Computed values

Ca₂Sc₃InO₈ (space group Cm)
functional: r2SCAN+rVV10
remark: doubtful: it includes the strain energy of another functional's geometry
energy of mixing from CaSc2O4 and CaIn2O4 in the Cmcm structure: 8.593 meV/atom